First-principles data

- ScZrIn (I4mm): MACE-MPA-0 (machine-learned potential) (remark: doubtful: it relaxed to a cell whose proportions differ from the given one's by over 8%) lowest optical phonon at the zone centre (negative if imaginary) 103.3 cm⁻¹
- Rb2SrSnTe4 (I-42m), (001) surface, 19.9 Å film: SCAN+rVV10 electron affinity 4.09 eV
- Al7P3As4 (R3m), Ge substituting for Al (site 2 of 7), 1 in 21: HSE06 computed widest gap near the Fermi level 1.638 eV, computed gap between filled and empty levels 0.000 eV
- Pt<sub>3</sub>Cu<sub>4</sub> (R3): r2SCAN lattice constant a 7.018 Å, lattice constant c 6.564 Å
- Pd<sub>4</sub>AuIn (C2/m), (100) slab, film thickness 12.6 Å: HSE06 computed band gap 0.00 eV
- CoCuSn<sub>4</sub> (P4/mmm): PET-OMat-S (machine-learned potential) volume 21.2 Å³ per atom
- Mg<sub>4</sub>YPt<sub>5</sub> (P4/mmm), neutral Pt-site vacancy (V<sub>Pt</sub>) (site 1 of 3), 40-atom supercell, referenced to the pure elements: r²SCAN+SOC (remark: doubtful: it includes the strain energy of another functional's geometry) formation energy 1.90 eV
- In<sub>4</sub>GaAs<sub>3</sub>Sb<sub>2</sub> (R3m), (11-20) slab, film thickness 4.4 Å: LDA (remark: doubtful: it includes the strain energy of another functional's geometry) surface energy 0.45 J/m²
- Mn<sub>2</sub>Fe<sub>2</sub>Co (Cm): PBEsol density of states within about 0.4 eV of the Fermi level 1.496 states/eV per atom, spin polarisation near the Fermi level 3.03 %, largest spin moment on one atom 1.662 μB
- TiTaNbMo5 (Immm): r2SCAN density 10.29 g/cm³, mean distance to the nearest neighbour 2.759 Å, mean distance from Ta to its 8 nearest neighbours 2.759 Å, mean distance from Nb to its 8 nearest neighbours 2.759 Å
- Li<sub>3</sub>ScB<sub>2</sub>O<sub>6</sub> (P2<sub>1</sub>/c), Si dopant on a B site (Si<sub>B</sub>), 1-in-8 replacement: PBEsol computed widest gap near the Fermi level 3.630 eV, computed gap between filled and empty levels 0.851 eV
- Pt2SSe3, sheet: r²SCAN+SOC (remark: doubtful) electron affinity 4.56 eV
- hexagonal Sb<sub>2</sub>Te, Se dopant on a Te site (Se<sub>Te</sub>) (3-fold site), 16.7% Se substitution: LDA (remark: doubtful) density of states within about 0.4 eV of the Fermi level 0.169 states/eV per atom
- TaRu5Al4 (P4/mmm), neutral Al-on-Ta antisite, 40-atom cell, from the pure elements: SG4 (remark: doubtful: it includes the strain energy of another functional's geometry) formation energy -0.38 eV
- Y2Ir4NiGa3 (C222), Al substituting for Ga (4-fold site), 1 in 9: HISS density of states within about 0.4 eV of the Fermi level 0.381 states/eV per atom
- TaSe<sub>2</sub>H (R3m), 2D sheet, N = 3 layers: LDA (remark: doubtful) ionization energy 5.62 eV
- Nb<sub>2</sub>In (I4/mmm): HSE06 density of states within about 0.4 eV of the Fermi level 0.580 states/eV per atom
- β-InSe, Te dopant on an In site (Te<sub>In</sub>), 1-in-16 replacement: HLE17 net spin moment of the cell 1 μB, largest spin moment on one atom 0.376 μB
- Ti<sub>2</sub>WMoC<sub>3</sub> (P1), Cr dopant on a Ti site (Cr<sub>Ti</sub>) (site 2 of 2), 1-in-8 replacement: r²SCAN+rVV10 density of states within about 0.4 eV of the Fermi level 0.366 states/eV per atom
- TaNi<sub>4</sub>Ga (C2/m), (010) slab, film thickness 7.8 Å: HSE06 density of states within about 0.2 eV of the Fermi level 0.450 states/eV per atom
- CaV2O6 (C2/m): PBEsol computed widest gap near the Fermi level 2.788 eV, computed gap between filled and empty levels 2.788 eV
- Sc4SbTe3 (Cmmm), neutral Sc vacancy (next to 1 Sb and 5 Te), 32-atom cell, from the pure elements: r2SCAN formation energy 0.25 eV
- Zn<sub>2</sub>InAl<sub>3</sub>O<sub>8</sub> (R-3m): MS-B86bl computed widest gap near the Fermi level 3.155 eV, computed gap between filled and empty levels 3.155 eV
- Ba3SiS2O3 (R3m): DD-r²SCANH onset of strong absorption (10 per μm) 5.420 eV, reflectance at 589 nm 9.541 %, refractive index at 589 nm 1.894, extinction coefficient at 589 nm 0.000, refractive index at 193 nm 2.394, extinction coefficient at 193 nm 0.419
- RbSnInCl6 (P312): r2SCAN (remark: doubtful) hole mass (harmonic mean over directions) 7.098 m_e
- La<sub>4</sub>Sn<sub>3</sub> (I-43d): HSE06 Poisson's ratio (Hill average) 0.246
- AgCuHgSiS<sub>4</sub> (I-4), (100) slab, film thickness 5.5 Å: r²SCAN+D3(BJ)-ATM computed band gap 1.34 eV
- Nb<sub>8</sub>Mn<sub>5</sub>Fe<sub>3</sub> (Pm-3m): PBEsol+SOC density of states within about 0.4 eV of the Fermi level 0.803 states/eV per atom, largest spin moment on one atom 1.092 μB, largest orbital moment on one atom, in size 0.031 μB
- CaV<sub>2</sub>O<sub>4</sub> (Cmcm), Cd dopant on a vanadium site (Cd<sub>V</sub>), 1-in-12 replacement: r2SCAN density of states within about 0.4 eV of the Fermi level 0.341 states/eV per atom, spin polarisation near the Fermi level 99.93 %, net spin moment of the cell 21 μB, largest spin moment on one atom 1.640 μB
- FeCoPt<sub>6</sub>Cu<sub>8</sub> (P-1): PET-OMat-S (machine-learned potential) shear modulus (Hill average) 69.54 GPa, Young's modulus (Hill average) 184.8 GPa, highest zone-centre vibration of the computed cell 243.0 cm⁻¹, energy of mixing from CoPt3Cu4 and FePt3Cu4 in the C2/m structure -4.016 meV/atom, Poisson's ratio (Hill average) 0.329, longitudinal speed of sound in a polycrystal 4.438 km/s
- Co3Pt5 (P4/mmm): MEAM (force field) elastic constant C44 116.3 GPa, Poisson's ratio (Hill average) 0.350, longitudinal speed of sound in a polycrystal 4.506 km/s, transverse speed of sound in a polycrystal 2.166 km/s, elastic Debye temperature 301.5 K
- Cd2HgSSe2 (I-4m2): PBEsol+D3 formation energy -0.46 eV per atom